Simulation summary

DFT (PBEsol) gives V_Bi^0 (next to 2 Se and 4 Te) in a sheet of Bi2Sb2SeTe5 (20 atoms per supercell, pure elements as reference) a formation energy of 2.40 eV.